Compound  Space group  Functional  Result
GeSb₄S₇  P2₁/m, #11  r2SCAN+rVV10  electron mass (along b) 0.18 m_e; electron mass (at 4° from a) 1.1 m_e; electron mass (at 4° from the normal to the ab plane) 1.7 m_e
Ti₃VGa₂C₂  P3m1, #156  DFT (r2SCAN)  mean Bader charge (Ti) 1.50 e; mean Bader charge (V) 1.24 e; mean Bader charge (Ga) -0.87 e; mean Bader charge (C) -2.00 e
BaSrZnAl  R3m, #160  r2SCAN+rVV10  width of hyperbolic range 0.00 eV; mean interband ε2 from 800 to 2500 nm 32
PuMnBe₂H₈  P3̄1m, #162  DFT (r2SCAN)  sizes of spin moments (with spin-orbit coupling, Pu) 4.22 μB
AcCoOsO6  P312  r2SCAN+U  volume 13.3 Å³/atom
BaBeNpN3  P-1  DFT (r2SCAN)  volume 15.9 Å³/atom
Mg3Pd2Sn  Cmmm  DFT (r2SCAN)  reflectance (450 nm) 58 %; reflectance (550 nm) 62 %; reflectance (633 nm) 58 %; reflectance (650 nm) 58 %
Sr₂LaTe₃  P3̄m1, #164  r2SCAN+rVV10  quadrupole coupling size (La) 1.10 MHz; highest NQR line (La) 0.235 MHz